Simulation summary

Calculations on the reaction ZnCl2(CO)(g) → ZnCl2(g) + CO(g) with PBE0-D3(BJ)//ωB97X-D3(BJ) (remark: not checked against measurements) yield a bond dissociation energy at 0 K of 0.18 eV. With transition-state theory on RPBE//r2SCAN+rVV10, we obtain for the reaction P(SiH3)3(g) → P(SiH3)2* + SiH3* (dissociative adsorption) at two neighbouring rebonded atoms at a step's foot (bare Si and bare Si) on otherwise H-saturated Si(001)(2×1) containing rebonded SB steps (in-plane supercell area 4.73 nm²) (remark: r2SCAN+rVV10 missed its lab check on barriers) a log10 of the rate constant of crossing the barrier in s⁻¹ (from the adsorbed state, 400 °C) of 11.9, a log10 of the rate constant of crossing the barrier in s⁻¹ (from the adsorbed state, 600 °C) of 12.0, a log10 of the rate constant of crossing the barrier in s⁻¹ (from the adsorbed state, 800 °C) of 12.1 and a log10 of the rate constant of crossing the barrier in s⁻¹ (from the adsorbed state, 1000 °C) of 12.2. With r²SCAN, we obtain for Zn-Si co-doped wurtzite AlN with 8.33% Zn and 8.33% Si on the cation sites ((0001) film, equibiaxial strain +2%, one SQS realization (Al40Zn4Si4N48), single polarization domain) (remark: not checked against measurements) an elastic constant C11 of 357 GPa, an elastic constant C12 of 107 GPa, an elastic constant C13 of 102 GPa, an elastic constant C33 of 324 GPa and an elastic constant C44 of 122 GPa. Calculations on an O atom (bonded to 2 In and 1 Ga; 2.94 Å from the defect) at interstitial H (charge +1; as a hydroxyl; nearest metals In at 2.5 Å, In at 2.7 Å, In at 2.7 Å, In at 2.9 Å and In at 3.2 Å) in a-InGaO (In:Ga = 3:1) with HSE06 on r2SCAN geometries (remark: such values missed their lab check; a learned potential made the glass) yield a quadrupole coupling C_Q of ¹⁷O of 5.79 MHz. Calculations on Lu-doped monoclinic ZrO2 (P21/c) with Lu on 18.8% of cation sites and charge-compensating vacancies on 4.69% of O sites (unstressed, disorder represented by a single Zr26Lu6O61 quasirandom cell) with HSE (remark: the monoclinic phase is strongly distorted) yield a mean static permittivity (at fixed strain) of 19.2, a lowest principal static permittivity (at fixed strain) of 17.1, a middle principal static permittivity (at fixed strain) of 19.8 and a highest principal static permittivity (at fixed strain) of 20.7. Calculations on the reaction AlO* → Al* + O* on W(110) with optB88-vdW//rev-vdW-DF2 (remark: the same calculation in rev-vdW-DF2 missed its lab check) yield an activation barrier from the adsorbed reactant of 0.09 eV. With r2SCAN+rVV10, we obtain for a short-circuited IrO2(100)/Hf0.5Zr0.5O2(001)/IrO2(100) capacitor with a polar Pca2_1 film and O-terminated electrodes (8 cation planes thick, ordered alloy, rutile IrO2 strained to fit the film, abrupt single-domain model, polarization counted from cubic fluorite, polarized from bottom to top, with one O moved from the film's outermost layer into the electrode at the top interface, one per 79 Å², neutral cell, planes counted from the interface that the polarization points away from) (remark: not checked against measurements; an electrode reconstructed; the film became distorted at an interface) a mean cation Bader charge in cation plane 7 of 2.66 e and a mean cation Bader charge in cation plane 8 of 2.61 e. Calculations on a vanadium dopant on a Ga site in monoclinic gallium sesquioxide (charge +2, on the Ga site with 4 O at 1.84 to 1.87 Å, atom: Ga with 4 O at 1.82 to 1.93 Å, 3.1 Å from the defect) with PBEsol ΔSCF on r2SCAN geometries (remark: such values missed their lab check, which had only other elements) yield a core-level Ga 2p binding-energy shift (relative to the same site in the perfect crystal) of 0.90 eV and a core-level Ga 2p binding-energy shift (relative to the mean over Ga's sites in the perfect crystal) of 0.96 eV. With PBEsol on HSE06 geometries, we obtain for an As dopant on an Al site in wurtzite aluminium nitride (P63mc, No. 186) (charge +1, spin 1/2, about Cs symmetry, nucleus: As with 4 N at 1.92 to 2.04 Å, part of the defect, 2.04 Å from the atom with the most spin) (remark: this charge is never the stable one; the sign means little, as η is near 1) a quadrupole coupling eQVzz/h of ⁷⁵As of -6.08 MHz. Calculations on Ti-site co-substituted SrTiO3 perovskite (1 Sc + 1 Ta, 4-f.u. cell) (space group P1, fully optimized lattice, most stable atomic arrangement found) with GGA-PBEsol (remark: not checked against measurements) yield a lowest zone-center optical phonon (20-atom cell, no LO-TO splitting) of 31 cm-1 and a highest zone-center optical phonon (20-atom cell, no LO-TO splitting) of 837 cm-1. With RPBE//r2SCAN+rVV10, we obtain for the reaction N-H* + SiH2(NHtBu)2 → N-SiH2(NHtBu)* + tBuNH2 (first ligand exchange) on β-Si3N4(0001) terminated with 6.0 NH2 and 6.0 NH groups per nm² (in-plane supercell area 1.50 nm²) (remark: not checked against measurements) an adsorption energy before reaction (negative if bound) of 0.33 eV, a reaction energy (from the separated reactants to the separated products) of -0.06 eV, a reaction energy (from the separated reactants to the adsorbed products, before desorption) of 0.18 eV and a desorption energy of the gaseous product of -0.25 eV. Calculations on Zr on Si's site in 3C-SiC (F-43m) (neutral, 1e20 defects/cm³) with r2SCAN + T-matrix and Boltzmann transport (remark: this method missed its lab check) yield a mean phonon-defect scattering rate (2 THz) of 0.83 ns⁻¹, a mean phonon-defect scattering rate (3 THz) of 8.3 ns⁻¹, a mean phonon-defect scattering rate (4 THz) of 120 ns⁻¹, a mean phonon-defect scattering rate (6 THz) of 170 ns⁻¹, a mean phonon-defect scattering rate (8 THz) of 98 ns⁻¹ and a mean phonon-defect scattering rate (12 THz) of 62 ns⁻¹. Calculations on a single Ir adatom at a close-packed step of Ta(110) with r2SCAN+rVV10 (remark: the program warned about an electronic state; the slab's magnetism may be an artefact) yield an energy at the step's foot relative to the terrace of -0.682 eV. Calculations on one Re adatom on free-standing graphene with a V2(H)4 divacancy, i.e. one H bonded to each of the 4 rim atoms with r2SCAN+rVV10 (remark: this method missed its lab check; a lower state that displaces an atom of the sheet isn't counted) yield an energy relative to bulk Re (at its deepest site) of 5.11 eV and an energy relative to an adatom on the pristine sheet (at its deepest site) of -2.69 eV. Calculations on wurtzite AlN with 18.8% Ca on the cation sublattice compensated by V_N on 6.25% of N sites (unstressed, disorder represented by a single Al39Ca9N45 quasirandom cell) with DFT-LDA (remark: the same calculation in r2SCAN+rVV10 missed its lab check) yield an electromechanical coupling kt² of 5.4 %. Calculations on a surface Zn atom (bonded to 3 O, and to P of the adsorbate; 1.6 Å below the adsorbate-free surface's top heavy atom) beside intact adsorbed PH3 on bare amorphous InGaZnO4 (coverage 0.86 per nm²) with r2SCAN ΔSCF on r2SCAN+rVV10 geometries (remark: its lab check passed, but had no case like this; one small patch, and a learned potential made the glass) yield a core-level Zn 2p3/2 binding-energy shift (relative to the substrate's own line) of 0.56 eV, an initial-state part of the Zn 2p3/2 shift (relative to the substrate's own line) of 0.75 eV and a final-state (screening) part of the Zn 2p3/2 shift (relative to the substrate's own line) of -0.19 eV.